Computed values

Q: What does HSE06 hybrid DFT give for Hg2Zn3Se5 (Imm2)?
A: The computed electronic band gap is 1.16 eV.

Task: estimate the Boltzmann equation in r2SCAN+U result for TaVO4 (I4_1md) (remark: without scattering by spins).
Answer: ratio of maximum to minimum directional lattice thermal conductivity at room temperature from the Boltzmann transport equation with r2SCAN+U 1.05, smallest principal value of the lattice thermal conductivity tensor at room temperature from the Boltzmann transport equation with r²SCAN+U 10.98 W/(m·K) and isotropically averaged lattice contribution to the thermal conductivity at room temperature (DFT+U, r2SCAN functional) 11.3 W/(m·K)

Q: What does r2SCAN meta-GGA give for Nb5C4O2 (P-3m1)?
A: The theoretical density is 7.09 g/cm3, the atomization energy per atom is 7.36 eV atom⁻¹ and the total density of states (TDOS) at EF is 0.386 per eV per atom.

Q: What does r2SCAN meta-GGA give for Ca7LaPt2 (C2)?
A: The volume is 37.1 Å^3/atom.

Task: estimate the r2SCAN meta-GGA result for 3R-AgAlO2.
Answer: net magnetization 0.00 μB per atom

Task: estimate the r2SCAN with independent particles and HSE06's gap, at long wavelengths result for Ga2As2H2ICl (Pm).
Answer: independent-particle birefringence Δn in the long-wavelength limit 0.221 and independent-particle refractive index in the long-wavelength limit 2.40

Task: estimate the r2SCAN meta-GGA result for LiTiO2 (Pmmn).
Answer: intermediate-to-maximum principal plasma frequency ratio 0.39, solar absorptance of a flat surface 57 %, visible light transmittance of a film 10 nm thick 85 %, plasmonic figure of merit −ε′/ε″ at 633 nm 0.60, reflectance R at λ = 633 nm 61 % and mean imaginary relative permittivity ε″ due to interband transitions in the 800–2500 nm range 15.5

Task: estimate the linear response in r2SCAN result for CrRu3B8 (Pmm2) (spin-orbit: if heavy).
Answer: electron-phonon coupling strength from r²SCAN with any correction for spin-orbit interaction 0.24

Q: What does r2SCAN+rVV10 give for LiY6Al3S14(2-1-11) surface (P3)?
A: The surface energy per unit area is 0.88 J m⁻².

Q: What does r2SCAN+rVV10 give for Rb2ZnGeTe4 (C2/c)?
A: The bulk modulus B0 is 20 GPa.

Task: estimate the r2SCAN meta-GGA result for TiNb2C3(100) surface (I4_1/amd).
Answer: surface energy per unit area 1.66 J m⁻²

Task: estimate the strained cells' levels (r2SCAN, without spin-orbit coupling) result for Ti3Nb3SbTe13 (R3m) (temperature: 600, bands: hse06, carriers: holes, doping: 21).
Answer: valence-band deformation potential 1.0 eV